First-principles data

| Crystal | Space group | System | Theory | Remark | Emission linewidth at 0 K for electron capture by the 0 charge state [eV] | Spectral width of the emission at T = 0 K (h⁺ capture, initial q = -1) [eV] |
|---|---|---|---|---|---|---|
| 4H-SiC | P63mc | B on Si's site next to a vacancy of Si, on the hexagonal site of Si and the hexagonal site of Si, net spin 1 μB at charge 0 and 0 μB at charge -1 | HISS | the same atoms are lower as another defect; may be a broken-symmetry spin state; the spin is unsure; such values missed their lab check | 0.60 | 0.38 |